Computed values

the reaction Hf(NH2)Br* → Hf(NH2)* + Br* on Hf/N-terminated HfN(100); optB88-vdW//rev-vdW-DF2 (remark: this method puts whole depositions too far uphill; the program warned about an electronic state); reaction energy E_rxn, non-interacting separate adsorbates 0.93 eV